DFT results

Ta₄W₅ (I4/mmm)
functional: PET-OMAD-S (machine-learned potential)
remark: without LO-TO splitting
highest-frequency Γ mode without LO–TO splitting: 185 cm-1

Ag₂ZnGeS₄ (Pmn2₁)
functional: PBEsol
remark: without LO-TO splitting
highest-frequency Γ mode without LO–TO splitting: 384 cm-1

Y₂Ta₂C₃ (C2/m)
functional: PBEsol
remark: without LO-TO splitting
highest-frequency Γ mode without LO–TO splitting: 666 cm-1

ScNbSi (P4/nmm)
functional: PBEsol
remark: without LO-TO splitting
highest-frequency Γ mode without LO–TO splitting: 334 cm-1

RbBrF2 (R-3m)
functional: PBEsol
remark: without LO-TO splitting
highest-frequency Γ mode without LO–TO splitting: 457 cm-1

Cd₄HgTe₅ (Cm)
functional: PET-OMat-S (machine-learned potential)
remark: without LO-TO splitting
highest-frequency Γ mode without LO–TO splitting: 140 cm-1

FrLiMgTe₂ (I4̄m2)
functional: PBEsol
remark: without LO-TO splitting
highest-frequency Γ mode without LO–TO splitting: 306 cm-1

YInSnBr₆ (P312)
functional: r2SCAN
remark: without LO-TO splitting
highest-frequency Γ mode without LO–TO splitting: 182 cm-1

TaRhNiZn (I4̄m2)
functional: PBEsol
remark: without LO-TO splitting
highest-frequency Γ mode without LO–TO splitting: 224 cm-1

HfNb₂VC₄ (I4/mmm)
functional: MACE-MPA-0 (machine-learned potential)
remark: without LO-TO splitting
highest-frequency Γ mode without LO–TO splitting: 619 cm-1

Ni₃B (Cmcm)
functional: PBEsol
remark: without LO-TO splitting
highest-frequency Γ mode without LO–TO splitting: 607 cm-1

SrPbSe₂ (R3̄m)
functional: PBEsol
remark: without LO-TO splitting
highest-frequency Γ mode without LO–TO splitting: 146 cm-1